Simulation summary

rhombohedral YOF, Ca(Y) defect | DD-RSH-CAM (remark: this charge state isn't settled) | distance from the Ca atom to its nearest neighbour, F (charge +3): 2.17 Å | displacement of the Ca atom from the lattice site (charge +3): 0.57 Å
clean Si(111)-(2×2) adatom reconstruction, reaction Si3H8(g) → Si2H5* + SiH3* (dissociative adsorption; Si2H5 goes to the Si adatom and SiH3 to the Si rest atom) at an adatom and the nearest rest atom (bare Si and bare Si), calculated in a cell of 1.54 square nanometers | rev-vdW-DF2//r2SCAN+rVV10 (remark: not checked against measurements) | adsorption energy before reaction (negative if bound): -0.57 eV | reaction energy (from the separated reactants to the product): -2.04 eV
CH3CH2I adsorbed on PF3-precovered Mo(110) with 3.6 PF3 per nm², 1.12 nm² of surface per periodic cell | rev-vdW-DF2 | shortest bond from adsorbate I to surface Mo: 2.79 Å | longest C-H bond length within the adsorbate: 1.11 Å | C-C bond length within the adsorbate: 1.49 Å | C-I bond length within the adsorbate: 2.33 Å
transition state of the gas-phase ligand exchange SiH(N(CH3)2)3 + Al(CH3)3 → SiH(CH3)(N(CH3)2)2 + Al(N(CH3)2)(CH3)2, on the S = 0 spin surface | ωB97X-D3(BJ) | Si-N distance (breaking bond): 2.22 Å | Si-N Mayer bond order (breaking bond): 0.46 | Al-C distance (breaking bond): 2.42 Å | Al-C Mayer bond order (breaking bond): 0.23 | Si-C distance (forming bond): 1.95 Å | Si-C Mayer bond order (forming bond): 0.97
diamond (C), Pd(C) defect, charge -1, spin 3/2, about Td symmetry, nucleus: C with 4 C at 1.52 to 1.54 Å, 5.06 Å from the atom with the most spin, mean of 12 alike | PBEsol on HSE06 geometries | isotropic ¹³C hyperfine coupling a: 1.81 MHz | axial ¹³C hyperfine coupling b (A∥ = a + 2b): 0.39 MHz | net spin on the atom (in its Voronoi cell): 0.007 electrons
amorphous ternary oxide containing gallium and zinc in a mole ratio of 1 to 1, Zn atom (neighbours O at 1.88, 1.93 and 1.99 Å; H at 1.65 Å; nearest metal Ga at 2.88 Å; 1.65 Å from the defect) at an O vacancy holding one H (charge +1; as H on metal; the missing O was bonded to 1 Ga and 2 Zn; nearest metals Zn at 2.0 Å, Ga at 2.1 Å, Zn at 2.3 Å, Ga at 2.9 Å and Ga at 3.2 Å) | r2SCAN (remark: such values missed their lab check; a learned potential made the glass) | quadrupole coupling C_Q of ⁶⁷Zn: 15.6 MHz | field-gradient asymmetry η: 0.67
surface reaction CH3C(O)CC(CH3)O* → CH3CCC(CH3)O* + O* on RhAl (110), Al/Rh-terminated, carrying 5.9 O per nm² beforehand, 1.01 nm² of surface per periodic cell | harmonic transition-state theory on optB88-vdW//rev-vdW-DF2 (remark: the same calculation in rev-vdW-DF2 missed its lab check on clean surfaces' barriers; the surface itself rearranges) | log10 of the forward rate constant in s⁻¹ (200 °C): 5.9 | log10 of the forward rate constant in s⁻¹ (300 °C): 7.0 | log10 of the forward rate constant in s⁻¹ (400 °C): 7.8 | log10 of the backward rate constant in s⁻¹ (300 °C, per site at unit coverages): 2.6
single Ga atom adsorbed on monolayer 1T-PtS2 | transition-state theory on r2SCAN+rVV10 (remark: this method missed its lab check on barriers; may depend on the cell and k-mesh; only a scale, as the barrier is under 3 kT) | rate per path of hopping in the easiest direction (250 °C): 1.2e+11 s⁻¹ | rate per path of hopping in the easiest direction (400 °C): 2.2e+11 s⁻¹
monoclinic ZrO2 in P2_1/c, No. 14, Sr(Zr) defect, charge -1, spin 1/2, about C1 symmetry, nucleus: O with 2 Zr at 2.04 to 2.11 Å, 1 O at 2.09 Å and 1 Sr at 2.38 Å, with the most spin | DD-PBE0 on HSE06 geometries (remark: this charge is never the stable one) | isotropic ¹⁷O hyperfine coupling a: -50.2 MHz | axial ¹⁷O hyperfine coupling b (A∥ = a + 2b): -88.8 MHz | quadrupole coupling eQVzz/h of ¹⁷O: -8.96 MHz | net spin on the atom (in its Voronoi cell): 0.549 electrons
hydrogenated amorphous silicon carbonitride (SiCN:H) with 21% H (modelled as Si46N32C26H28), reaction Si-H + HCl → Si-Cl + H2 of one molecule with one Si-H bond, at one 1.49 Å bond picked for a low transition state and for a low product, with the attacked Si bonded to 1 H, 2 N and 1 C, and the leaving H to 1 Si | r2SCAN on r2SCAN+rVV10 geometries (remark: not checked against measurements; the glass is a bond-switching model; this glass's gap and easiest reactions may be those of defects) | energy of the molecule beside the bond before it reacts (relative to the free gas and the empty glass): 0.05 eV
SiH3CH3* → SiH2CH3* + H* on Cl-precovered Ni/Si-terminated NiSi(111) (6.9 Cl/nm²), 1.16 nm² of surface per periodic cell | harmonic transition-state theory on optB88-vdW//rev-vdW-DF2 (remark: the same calculation in rev-vdW-DF2 missed its lab check on clean surfaces' barriers; the saddle has no imaginary mode on a rigid slab; the surface itself rearranges; any barrier to entering the layer is left out) | log10 of the reaction probability per collision from the gas (300 °C, if the layer doesn't block it): -5.9
m-HfO2, nearest-neighbor Sn(Hf)–Nb(Hf) pair, lowest-energy configuration for each charge state | r2SCAN (remark: the supercell may bias an open shell's anisotropy; not checked against measurements) | slope of the formation energy with tensile biaxial strain in the (001) plane (charge 0): 54 meV/% | slope of the formation energy with tensile strain under uniaxial stress along [100] (charge 0): 5 meV/%
gas-phase silylation Ni(CH2CHCH2)Cp + Si2Cl6 → Ni(SiCl3)Cp + SiCl3CH2CHCH2 | transition-state theory with Eckart tunneling on PW6B95-D3(BJ)//ωB97X-D3(BJ) (remark: not checked against measurements; needs a change of spin, so may be far slower; another path, which needs no crossing of spins, may set the rate; a far lower saddle may exist) | log10 of the rate constant in cm³ molecule⁻¹ s⁻¹ (100 °C, triplet path, high-pressure limit): -27.0 | log10 of the rate constant in cm³ molecule⁻¹ s⁻¹ (200 °C, triplet path, high-pressure limit): -24.5 | log10 of the rate constant in cm³ molecule⁻¹ s⁻¹ (300 °C, triplet path, high-pressure limit): -22.8 | log10 of the rate constant in cm³ molecule⁻¹ s⁻¹ (400 °C, triplet path, high-pressure limit): -21.6
HCHO(ads) → HCO(ads) + H(ads) on MeCp-covered Rh(111) (1.9 MeCp/nm²), 1.57 nm² of surface per periodic cell | rev-vdW-DF2 | C-H distance in the transition state (breaking bond): 1.39 Å | magnitude of the transition state's imaginary frequency (rigid slab): 381 cm-1 | net Bader charge on the adsorbate in the transition state: -0.50 e | zero-point correction to the forward barrier: -0.13 eV
HfSiO4 in I4_1/amd, No. 141, nearest-neighbor P(Si)–F(O) pair, charge +1, spin 1/2, about Cs symmetry, nucleus: Si with 4 O at 1.62 to 1.65 Å, 2.71 Å from the atom with the most spin | HSE06 (remark: this charge is never the stable one) | net spin on the atom (in its Voronoi cell): 0.022 electrons | net s spin on the atom (in its PAW sphere): -0.002 electrons | net p spin on the atom (in its PAW sphere): -0.003 electrons | net d spin on the atom (in its PAW sphere): 0.002 electrons
amorphous ternary oxide containing indium and zinc in a mole ratio of 1 to 2, O atom (neighbours Zn at 2.02 Å (which has 5 O), Zn at 2.13 Å (5 O), In at 2.17 Å (5 O), In at 2.19 Å (5 O); 2.45 Å from the defect) at an O vacancy (charge 0; the missing O was bonded to 2 In and 3 Zn; nearest metals Zn at 2.0 Å, In at 2.0 Å, Zn at 2.1 Å, In at 2.2 Å and Zn at 2.5 Å) | r2SCAN with half a core hole (remark: such values missed their lab check; a learned potential made the glass; it may ionize in a larger cell) | shift of the onset of the O K-edge absorption (relative to the same atom without the defect): -0.41 eV | shift of the centroid of the O K-edge absorption (relative to the same atom without the defect): -0.14 eV